formula, system, theory, remark, ¹⁷O quadrupolar coupling constant C_Q [MHz]
amorphous InGaZnO4 (cooled at 3 K/ps), "O atom (bonded to 2 Ga and 1 Zn; 2.86 Å from the defect) at an O vacancy (charge 0; the missing O was bonded to 1 In, 1 Ga and 2 Zn; nearest metals Ga at 1.6 Å, Zn at 1.9 Å, Zn at 2.5 Å, In at 2.5 Å and Ga at 3.5 Å)", HSE06 on r2SCAN geometries, such values missed their lab check; a learned potential made the glass, 4.39